DFT results

Formula, Space group, System, Method, Remark, Result
gas-phase reaction PMe2(NH2) → PMe2 + NH2, -, -, a collision-limit estimate on ωB97M-V//PBE0-D3(BJ), not checked against measurements, upper bound on log10(k∞/s⁻¹) at 200 °C -19.8; upper bound on log10(k∞/s⁻¹) at 300 °C -13.2; upper bound on log10(k∞/s⁻¹) at 400 °C -8.5
amorphous phase of InGaZnO4 (270 K/ps quench), -, "Ga atom (bonded to 4 O; to 5 O without the defect; 2.96 Å from the defect) at an O vacancy holding one H (charge -1; as H on metal; the missing O was bonded to 2 In and 1 Ga; nearest metals Zn at 1.5 Å, In at 1.9 Å, Zn at 2.1 Å, Zn at 2.6 Å and Ga at 3.0 Å)", DFT (r2SCAN), "such values missed their lab check; a learned potential made the glass; metals trap two of the electrons, and in HSE06 such forms are almost never as stable as charge +1; includes a lasting rearrangement of the glass", C_Q(⁷¹Ga) 13.9 MHz; quadrupolar asymmetry 0.83
TaC, Fm-3m, "dissolved Mo, rich limits set by the pure elements or spontaneous vacancies, ignoring other compounds", RPBE on r2SCAN geometries, not checked against measurements, "Q_int (equilibrium, Ta-rich, from the most stable site) 10.30 eV; Q_int (equilibrium, C-rich, from the most stable site) 10.72 eV"
amorphous Ta2O5 with 4.7 OH per nm², -, "tricarbonyl(trimethylenemethane)ruthenium adsorbed, 1.27 nm² cell", transition-state theory on rev-vdW-DF2//r2SCAN+rVV10, not checked against measurements; one patch of a glass that a learned potential made; the slab has a lower form, activation energy for molecular desorption from the Arrhenius equation at 250 °C 0.64 eV; log10 of the molecular desorption rate constant in s⁻¹ at 150 °C 9.9; log10 of the molecular desorption rate constant in s⁻¹ at 250 °C 11.4; log10 of the molecular desorption rate constant in s⁻¹ at 350 °C 12.4; log10 of the molecular desorption rate constant in s⁻¹ at 450 °C 13.0
reaction Ru(acac)2(CO)2* → Ru(acac)(CO)2* + acac* on Ru(0001) precovered with 1.3 acac per nm², -, "1.59 nm² cell, acac: acetylacetonate", harmonic transition-state theory on RPBE//rev-vdW-DF2, "the barrier may be too high, as the path starts above the reactants' lowest state; the saddle is mainly another motion than the bond's breaking; may be too fast, as any rise to the separated fragments isn't counted; the reactant is unbound in this method, so this means little", log10(kf/s⁻¹) at 200 °C 6.8; log10(kf/s⁻¹) at 300 °C 8.0; log10(kf/s⁻¹) at 400 °C 8.9
amorphous Al2O3 with 7.2×10¹⁴ OH/cm², -, "reaction O-[C3H9Si]* + MoCp2H2 → O-MoH(C5H5)2* + [C3H9Si]H (MoCp2H2 = bis(cyclopentadienyl)dihydridomolybdenum) at a full inhibitor layer of (dimethylamino)trimethylsilane (bound by SiMe3(NMe2) + H* → SiC3H9* + C2H7N; 2.7 per nm²), 1.11 nm² supercell, gas pressure 10 Pa", transition-state theory on HSE06-D3(BJ)//r2SCAN+rVV10, "not checked against measurements; from a constrained structure, not a true saddle; one patch of a glass that a learned potential made; the slab has a lower form; with estimated vibrations", "log10 of the net turnover frequency in s⁻¹ at 150 °C, neglecting competing reactions -35.7; log10 of the net turnover frequency in s⁻¹ at 250 °C, neglecting competing reactions -29.1; log10 of the net turnover frequency in s⁻¹ at 350 °C, neglecting competing reactions -24.5"
sinoite (Si2N2O), -, "P–H defect pair (P_{Si}–H_{i}), charge 0, C1 symmetry, atom: the defect's P, with 1 H, 1 O and 3 N as neighbours", DFT (r2SCAN), -, highest single-atom vibrational wavenumber with all other atoms frozen 658 1/cm; single-atom vibrational frequency along the axis of intermediate stiffness with all other atoms frozen 600 1/cm; Einstein wavenumber along the softest principal axis (all other atoms fixed) 557 1/cm
gas-phase dissociation Ta(NEt)Br3 → Ta(NEt)Br2 + Br, -, -, B2GP-PLYP-D3(BJ)//ωB97X-D3(BJ), not checked against measurements, bond dissociation energy (BDE) at 0 K 4.41 eV
elementary step CH3CH2C* → CH3CHC* + H* on the Si-terminated (210) surface of TiSi (cell with b < c < a), -, -, harmonic transition-state theory on r2SCAN+rVV10//rev-vdW-DF2, the same calculation in rev-vdW-DF2 missed its lab check on barriers, "log10(kf/s⁻¹) at 200 °C 7.8; log10(kf/s⁻¹) at 300 °C 8.8; log10(kf/s⁻¹) at 400 °C 9.4; common logarithm of the rate constant of the back reaction in s⁻¹ per site, at 300 °C and unit coverages 10.2"
reaction BF(NH2)2⁺(g) → B(NH2)2⁺(g) + F(g), -, -, ωB97M-V//ωB97X-D3(BJ), not checked against measurements, dissociation energy at 0 K 3.27 eV
"substrate-free Hf0.5Zr0.5O2 film 2 cation layers thick, cut parallel to the (001) plane of the tetragonal P42/nmc crystal", -, "hkl relative to a 3.6 Å × 3.6 Å × 5.2 Å cell, alternating Hf and Zr cation planes, each surface covered with 2 H2O per 26 Å² cell", LDA on r2SCAN+rVV10 geometries, not checked against measurements, energy of the parent bulk crystal relative to the bulk monoclinic (P21/c) phase 84.5 meV per cation
Al1 N1, No. 186, wurtzite-type crystal structure, DFT-PBEsol, -, lattice parameter a 3.114 angstrom; c-axis lattice parameter 4.985 angstrom
Ni(CH3CH(CH2)NCHCHNCH(CH3)CH3)(iPr-dad) adsorbed on Ni-terminated δ-Ni2Si(100) (axes b < a < c), -, "iPr-dad: 1,4-diisopropyl-1,4-diazabutadiene", r2SCAN+rVV10//rev-vdW-DF2, the same calculation in rev-vdW-DF2 missed its lab check, "formation energy relative to Ni(s), CH4(g), NH3(g) and H2(g) 14.57 eV"
amorphous SiO2 with 4.1×10¹⁴ OH/cm², -, "reaction O-H* + Mo(PhEt)2 → O-Mo(PhEt)(PhEt·H)* (Mo(PhEt)2 = bis(ethylbenzene)molybdenum) at a full inhibitor layer of (dimethylamino)trimethylsilane (bound by SiMe3(NMe2) + H* → SiC3H9* + C2H7N; 2.8 per nm²), surface cell area 1.45 nm²", rev-vdW-DF2//r2SCAN+rVV10, not checked against measurements; a spectator ligand has slipped on or left its metal; one patch of a glass that a learned potential made; the slab has a lower form, reaction energy from the separated reactants to the adsorbed products 2.70 eV
Al diffusion along the Σ3 (111)[1-10] symmetric tilt grain boundary in fcc Cu, -, -, DFT-PBEsol, the same calculation in r2SCAN missed its lab check, "Arrhenius activation energy for diffusion along [1-10], including any point-defect formation term 1.99 eV; Arrhenius activation energy for diffusion along [11-2], including any point-defect formation term 1.99 eV; minimum activation energy over directions, referenced to bulk diffusion 0.01 eV; Qgb,min − Q_bulk + E_seg 0.01 eV"
an adatom of O on free-standing monolayer BiOCl, -, -, rev-vdW-DF2, the same atoms are lower as another defect; such values missed their lab check, acceptor ionization energy (-/0) 1.66 eV; (-/0) charge transition level below the CBM 1.09 eV; CTL (0/-1) w.r.t. vacuum -6.00 eV; (2-/-) charge transition level above the VBM 1.63 eV; (2-/-) charge transition level below the CBM 1.12 eV; CTL (-1/-2) w.r.t. vacuum -6.03 eV
gaseous InMe(NH2)2, -, -, PBE0-D3(BJ), -, "In-C internuclear separation (center-ligand) 2.139 angstrom; In-N internuclear separation (center-ligand) 2.027 angstrom; intrinsic atomic orbital charge on the central In 1.08 e; q_Bader(In), central atom 1.47 e"
reaction cyclo[CH(Si)CHCHCHCH]* → (Cp)* + Si* on Si/Ti-terminated C54-TiSi2(131) (axes a < b < c), -, -, harmonic transition-state theory on optB88-vdW//rev-vdW-DF2, the same calculation in rev-vdW-DF2 missed its lab check on barriers; the saddle is mainly another motion than the bond's breaking, "log10(kf/s⁻¹) at 200 °C 10.9; log10(kf/s⁻¹) at 300 °C 11.1; log10(kf/s⁻¹) at 400 °C 11.2; common logarithm of the rate constant of the back reaction in s⁻¹ per site, at 300 °C and unit coverages 2.1"
β-Si3N4, P63/m, "interstitial O, in its lowest form at each charge", hybrid DFT (HSE06), the supercell may bias an open shell's anisotropy; not checked against measurements, "lowest principal value of the force dipole tensor at defect charge q = +1, Fermi level at the top of the valence band (positive when it dilates the crystal) 7.1 eV; intermediate principal value of the elastic dipole tensor (positive = expansive) for charge state +1, Fermi level at the VBM 16.0 eV; most positive principal value of the elastic dipole tensor for charge state +1, Fermi level pinned at the VBM (positive for an expansive defect) 26.1 eV"
the reaction MoF5* → MoF4* + F* on Mo/N-terminated β-Mo2N(001), -, -, RPBE//rev-vdW-DF2, this method puts whole depositions too far uphill, reaction energy with each species adsorbed separately -0.28 eV
the gas-phase dissociation RhF2⁻ → RhF⁻ + F, -, -, ωB97M-V//ωB97X-D3(BJ), not checked against measurements; a ground state's spin is unsure, dissociation energy at 0 K 5.74 eV
"substrate-free ZrO2 film 8 cation layers thick, cut parallel to the (112) plane of the tetragonal P42/nmc crystal", -, "indices w.r.t. 3.6×3.6×5.2 Å cell, O swapped for 2 F on both sides, 1× per side per 37 Å²", one-shot HSE06 on r2SCAN+rVV10 orbitals and geometries, not checked against measurements; it may have no barrier to the lower form; only metastable; the k-mesh can miss a band edge, VBM depth below the mean vacuum level of the two faces 9.18 eV; mean electron affinity of the two faces 3.50 eV; computed bandgap energy (counting any surface states) 5.68 eV
B4 C1, No. 8, Ni at an interstitial site (Ni_{i}), G0W0@r2SCAN + r2SCAN relaxation energies, a lower state may be missing; less sure for a partly filled d or f shell; the host's gap may be too narrow; not converged with the cell's size; not checked against measurements, (0/+) charge transition level above the VBM 1.13 eV
Be replacing Al at the 180° (21-30) DW in wurtzite-phase AlN, -, "IDB* with kinks 2.5 u.c. apart, migration step = shift of the existing kinks, q = -1, A_wall = 82 Å² per defect", r2SCAN on r2SCAN+rVV10 geometries, "not checked against measurements; uncorrected for its images' field, which can attract the wall", "barrier to the wall stepping through the defect in the more favorable direction 0.909 eV; barrier to the wall stepping through the defect in the less favorable direction 0.910 eV; Ea for domain-wall motion past the defect (overall, easy direction) 1.184 eV; maximum cumulative energy rise as the domain wall passes the defect, harder direction 1.208 eV"
[TiO(C2H2O4)(H2O)4]²⁺(aq), -, "distorted octahedral, singlet, ligand bound by 1 carboxyl O, protonated at carboxyl O ×2; ligand, in any protonation state: oxalate", ωB97M-V/SMD//B3LYP-D4 with no outer waters, -, "HOMO energy level (E_HOMO) -11.829 eV; LUMO energy level (E_LUMO, potentially a diffuse state) -0.268 eV; continuum solvation free energy ΔG_solv -903.1 kJ/mol; molecular dipole moment referenced to the center of mass 7.58 D"
an interstitial N2 molecule in amorphous In-Ga-Zn oxide (In:Ga:Zn = 2:1:2), -, "Fermi level at the conduction band minimum, against N2 gas", DD-PBE0, a learned potential made the glass; not checked against measurements; without dispersion, standard deviation among sites neighboring voids of the formation energy of the defect with charge 0 0.49 eV
amorphous HfO2 with 6.7×10¹⁴ OH/cm², -, "reaction O-H* + Hf(MeCp)2Me(OMe) → O-Hf(MeCp)2(OMe)* + CH4 (Hf(MeCp)2Me(OMe) = methoxo(methyl)bis(methylcyclopentadienyl)hafnium) at a full inhibitor layer of aniline (bound by aniline + OH* → C6H6N* + H2O; 4.2 per nm²), 1.19 nm² supercell, gas pressure 10 Pa", transition-state theory on ωB97M-V//r2SCAN+rVV10, "not checked against measurements; a surface atom is drawn up, over an unknown barrier; from a constrained structure, not a true saddle; one patch of a glass that a learned potential made; with estimated vibrations", log10(k/s⁻¹) from the adsorbed state at 250 °C -27.5
"V_O filled by two H in amorphous In-Ga-Zn-O, In:Ga:Zn = 1:3:6", -, "at EF = E_CBM, against ½O2 and ½H2", HISS, a learned potential made the glass; not checked against measurements, "σ(E_f) over sites, q = +2 0.22 eV; σ(E_f) over sites, q = 0 0.42 eV"
(010)-oriented freestanding β-Ga2O3 (C2/m) film 10 cation layers thick, -, "orientation given for a 12.2 × 3.0 × 5.8 Å bulk cell, each surface carrying 3 adsorbed HF per 69 Å²", r2SCAN+rVV10, not checked against measurements, "interlayer spacing between cation layers 1 and 2 (numbered from the surface, averaged over both faces) 1.420 angstrom; interlayer spacing between cation layers 2 and 3 (numbered from the surface, averaged over both faces) 1.575 angstrom; interlayer spacing between cation layers 3 and 4 (numbered from the surface, averaged over both faces) 1.499 angstrom; interlayer spacing between cation layers 4 and 5 (numbered from the surface, averaged over both faces) 1.533 angstrom; interlayer spacing between cation layers 5 and 6 (numbered from the surface, averaged over both faces) 1.509 angstrom"
amorphous In-Ga-Zn oxide (In:Ga:Zn = 1:3:2), -, "O atom (of a hydroxyl; neighbours Ga at 1.90 Å (which has 4 O), Zn at 2.00 Å (4 O); H at 0.975 Å; 0.97 Å from the defect) at an O vacancy holding two H (charge +2; as one H on metal and a hydroxyl; the missing O was bonded to 2 Ga and 1 Zn; nearest metals Ga at 1.9 Å, Ga at 2.0 Å, Zn at 2.9 Å, Ga at 3.3 Å and Ga at 3.3 Å)", DFT (r2SCAN), "not checked against measurements; a learned potential made the glass; without the cell's charged background, about 0.2 eV higher per unit of positive charge; with the core hole its sign may differ", "initial-state ΔBE(O 1s) vs. the O mean in the defect-free film 1.21 eV; O 1s binding energy shift in the initial-state approximation, relative to the same atom without the defect 2.02 eV"
the Σ55 (756)[11-2] symmetric tilt grain boundary in bcc Mo, -, -, DFT (r2SCAN), -, minimum Mo-Mo distance 2.39 angstrom
N on O's site in amorphous In-Zn oxide (In:Zn = 5:1), -, "at an O site originally bonded to In at 2.06 Å, In at 2.13 Å, In at 2.24 Å", DD-PBE0, "a learned potential made the glass; not checked against measurements, and a related check on crystals missed; one site in one model; includes a lasting rearrangement of the glass", (-/+) charge transition level below the CBM 0.10 eV; (-/+) charge transition level above the VBM 2.42 eV